Computed values

Task: estimate the r2SCAN+rVV10 result for the band of the bend of OH bonded to Si (mixed with the Si-O stretch of OH bonded to Si; motion of the slab's own bonds; the higher in wavenumber of 2 such; one mode per cell) at the reacting site before the step O-H* + SiCl4 → O-SiCl3* + HCl on amorphous SiO2 slab bearing 4.1 OH per square nanometer of surface (A_cell = 1.5 nm²) (remark: not checked against measurements; one small patch, and a learned potential made the glass; less sure, as it couples to atoms that were held).
Answer: I_IR per cell (E ⊥ surface) 79 km/mol

Task: estimate the DFT-r2SCAN result for an ordered alloy with Si substituting for 1 of 2 Ge atoms in Ge (germanium) (space group Fd-3m, no. 227) (neutral GeSi supercell, space group F-43m, uniaxial tension along [111], all other stress components relaxed).
Answer: transverse strain ε_[1-10] under an applied tensile strain of 15% -1.2 %, transverse strain ε_[1-10] under an applied tensile strain of 17.5% -1.3 %, transverse strain ε_[1-10] under an applied tensile strain of 20% -1.4 % and transverse strain ε_[1-10] under an applied tensile strain of 22.5% -1.3 %

Q: What does optB88-vdW//rev-vdW-DF2 give for the reaction IrCp(CO)2(g) + 23/2 N2O(g) → Ir(s) + 5 CO2(g) + 2 CO(g) + H2(g) + 23/2 N2(g) + 3/2 H2O(g) (remark: this method missed its lab check, putting depositions too far uphill)?
A: The reaction energy from total electronic energies is -27.09 eV, the Δ_rG at 200 °C, p_i = 1 bar for every gas is -33.73 eV, the Δ_rG at 300 °C, p_i = 1 bar for every gas is -34.95 eV and the Δ_rG at 400 °C, p_i = 1 bar for every gas is -36.19 eV.

Task: estimate the DFT-HSE06 result for a regular Si-Si bond with added F near the interface of Si4O5N2 on Si(001) (distance from interface 1 into the Si: 1.0 Å) (remark: one site in one model; shallow levels aren't counted; the defect moves or rebonds away from this site).
Answer: thermodynamically stable charge state with the Fermi level at the Si valence band maximum 1 e and stable charge state at the Si CBM -1 e

Task: estimate the rev-vdW-DF2 result for the solid phase of Al(NH3)Cl3 (molecular crystal, space group Pbca, Z = 8) (remark: this method missed its lab check on differences between like compounds; probably too high, as the crystal has no thermal expansion or disorder).
Answer: ΔS_subl (T = 298 K, P = 1 bar) 184 J/(mol K)

Task: estimate the TASK result for near-interface V_N in a SiO2/Si3N4 stack (a-Si3N4 side, 3.6 Å from interface 2, site with 3 Si nearest neighbors) (remark: one site in one model; the glass itself may hold the carrier; the same calculation in HSE06 missed its lab check).
Answer: (-1/-2) charge transition level above the VBM of amorphous Si3N4 3.54 eV

Q: What does HSE06 on r2SCAN+rVV10 geometries give for antipolar orthorhombic (Pbca) Hf0.5Zr0.5O2 doped with 12.5 cat.% Er, charge-compensated by oxygen vacancies on 3.12% of the O sites (zero pressure, one Hf14Zr14Er4O62 SQS) (remark: not checked against measurements; 4f levels left out)?
A: The ΔE_HOMO relative to the polar Pca2_1 phase, aligned at the anions is -0.08 eV and the ΔE_C relative to the polar Pca21 phase (aligned at the anions) is -0.07 eV.

Q: What does DFT-HSE06 give for W on Ga's site with added H near the interface of amorphous HfO2 on amorphous InGa3Zn2O8 (4.0 Å into the amorphous InGa3Zn2O8 from interface 1) (remark: one site in one model; shallow levels aren't counted; includes a wider rearrangement of the stack)?
A: The stable charge q between the valence and conduction band edges of a-InGa3Zn2O8 is 4 e.

Q: What does CCSD(T)//ωB97X-D3(BJ) give for gaseous Hdmap (name: 1-dimethylamino-2-propanol)?
A: The vertical IP is 8.84 eV and the adiabatic ionization energy is 7.63 eV.

Task: estimate the DD-PBE0 on HSE06 geometries result for Cu on Ga's site in β-Ga2O3 (space group C2/m) (charge -1, spin 1/2, on the Ga site with 6 O at a mean 2.00 Å, about C1 symmetry, nucleus: O with 3 Ga at 1.85 to 2.07 Å and 1 Cu at 1.99 Å, 1.99 Å from the atom with the most spin).
Answer: ¹⁷O Fermi contact term -42.2 MHz, anisotropic part b of the ¹⁷O hyperfine interaction (A∥ = a_iso + 2b) -11.3 MHz, ¹⁷O NQCC -2.59 MHz and Voronoi spin population of the atom 0.061 electrons

Task: estimate the PBE0-D3(BJ)//ωB97X-D3(BJ) result for gaseous SiHMeCl (name: chlorohydrido(methyl)silicon) (remark: this method's mean absolute error is over its lab check's limit).
Answer: electron affinity (adiabatic) 1.51 eV

Q: What does RPBE//rev-vdW-DF2 give for the reaction Co(CO)3(NO)(g) + 6 SiH2Cl2(g) → CoSi2(s) + 4 SiHCl3(g) + 3 CO(g) + 4 H2(g) + NO(g) (remark: this method missed its lab check, putting depositions too far uphill)?
A: The reaction energy from total electronic energies is 2.25 eV, the Δ_rG at 200 °C, p_i = 1 bar for every gas is -0.75 eV, the Δ_rG at 300 °C, p_i = 1 bar for every gas is -1.30 eV and the Δ_rG at 400 °C, p_i = 1 bar for every gas is -1.86 eV.

Task: estimate the DFT-PBEsol result for the band of the torsion of NH2 bonded to Al (mixed with the wag of NH2 bonded to Al; the higher in wavenumber of 2 such; one mode per cell) on AlN(0001) with Al on-top site coverages θ(NH2) = 0.75 and θ(NH3) = 0.25 (A_cell = 1.0 nm²) (remark: not checked against measurements; the slab has an unscreened polarization field).
Answer: I_IR per cell (E ⊥ surface) 0.0 km/mol

Q: What does r2SCAN+rVV10 give for one Rh atom on a free-standing pristine PtS2 monolayer with the octahedral 1T structure (remark: this method missed its lab check)?
A: The binding energy at the most stable site, relative to the free atom (positive = bound) is 3.07 eV and the ΔE at the most stable site vs. bulk Rh is 2.72 eV.

Q: What does DFT-r2SCAN give for an isolated [100] wire in vacuum, 1.06 nm in diameter, of cubic Ag (metallic silver) (space group Fm-3m, no. 225) (longitudinal transport at 300 K, 21 atoms per period, from projections onto atom-centered spheres)?
A: The relative contribution of under-coordinated atoms to the ballistic conductance is 77.0 %.

Q: What does DFT-HSE06 give for N on O's site next to interstitial H in monoclinic ZrO2 (space group P21/c) (in its lowest form at each charge) (remark: not checked against measurements)?
A: The V_rel (q = +2, E_F = VBM) is 3.5 Å³, the relaxation volume at charge +2, Fermi level at the bottom of the conduction band is 2.3 Å³, the strain derivative of the defect formation energy, dE_f/dε, for biaxial tension in the (001) plane, q = +2, E_F at the VBM is -8 meV/% and the ∂E_form/∂ε for [100] uniaxial loading with free lateral relaxation, tensile strain positive, charge +2, Fermi energy at the VBM is 26 meV/%.

Task: estimate the LAK on r2SCAN geometries result for an O atom (bonded to 1 In, 1 Ga and 1 Zn; 3.28 Å from the defect) at an O vacancy holding two H (charge 0; as two H on metals; the missing O was bonded to 3 Zn; nearest metals Zn at 1.6 Å, Zn at 2.1 Å, Zn at 2.3 Å, Zn at 3.1 Å and In at 3.7 Å) in amorphous InGaZnO4 (cooled at 270 K/ps) (remark: such values missed their lab check; a learned potential made the glass).
Answer: oxygen-17 quadrupolar coupling C_Q 4.73 MHz

Q: What does PBEsol ΔSCF on r2SCAN+rVV10 geometries give for a surface N atom (bonded to 2 H and Si, and to Si of the adsorbate; level with the adsorbate-free surface's top heavy atom) beside intact adsorbed SiH2I2 on β-Si3N4(0001) (6.0 NH2/nm², 6.0 NH/nm²) (surface coverage 0.67 nm⁻²) (remark: its lab check passed, but had no case like this)?
A: The N 1s binding energy (referenced to the vacuum level of the adsorbate-free surface, calibrated to one measured line) is 403.11 eV and the binding energy offset of the nitrogen 1s photoemission peak from the substrate's own peak is 2.56 eV.

Task: estimate the HSE06+rVV10 on r2SCAN+rVV10 geometries result for one Ta atom on suspended single-layer 1H-WS2 with one O substituting for S on the upper side (remark: the same calculation in r2SCAN+rVV10 missed its lab check; a lower state that displaces an atom of the sheet isn't counted).
Answer: binding energy at the most stable site, relative to the free atom (positive = bound) 3.51 eV and energy of the most strongly bound site measured from the adatom state on the pristine sheet -1.35 eV

Q: What does DD-PBE0 give for (O2)_i in a-In2O3 (next to a void, where at charge 0 it settles as triplet-state O2, both O atoms lacking metal bonds, Fermi level at the bottom of the conduction band, O2 gas as the reference state) (remark: a learned potential made the glass; not checked against measurements, and a related check on crystals missed; without dispersion; one site in one model; includes a lasting rearrangement of the glass)?
A: The E^f (q = -2) is 0.77 eV.

Q: What does DFT-PBEsol give for polar orthorhombic (Pca21) Hf0.5Zr0.5O2 with Ce on 6.25% of the cation sites (clamped to the polar phase's (111) plane at +1% biaxial strain, in its own lowest orientation, one quasi-random Hf15Zr15Ce2O64 cell) (remark: not checked against measurements)?
A: The smallest of the three pseudocubic lattice parameters is 5.086 Å, the intermediate edge length of the pseudocubic cell is 5.103 Å and the long-axis lattice parameter of the pseudocubic cell is 5.280 Å.

Q: What does DFT (LDA) give for Pca21-phase Hf0.5Zr0.5O2 doped with 3.12% La and 3.12% Sc (cation-site basis) and containing 1.56% compensating O vacancies (O-site basis) (at zero stress, one Hf15Zr15LaScO63 SQS realization, spatially uniform switching, roles of polar and spacer layers exchanged) (remark: not checked against measurements)?
A: The energy difference between the reversed and initial states at fixed dopant positions is 17.9 meV per formula unit and the spontaneous polarization P_s (half the switched charge along c) is 51.1 μC/cm².

Q: What does HSE06 on r2SCAN geometries give for an In atom (bonded to 6 O; 2.71 Å from the defect) at interstitial H (charge +1; as a hydroxyl; nearest metals Zn at 2.2 Å, Zn at 2.4 Å, Zn at 2.5 Å, Ga at 2.5 Å and In at 2.7 Å) in amorphous In-Ga-Zn oxide (In:Ga:Zn = 1:1:2) (remark: such values missed their lab check, which had only other elements; a learned potential made the glass)?
A: The ¹¹⁵In nuclear quadrupole coupling constant (C_Q) is 216 MHz.

Task: estimate the CCSD(T)//ωB97X-D3(BJ) result for the gas-phase dissociative ionization e⁻ + CF2BrI → CF2I⁺ + Br + 2 e⁻.
Answer: thermochemical reaction threshold ΔE(0 K) 10.74 eV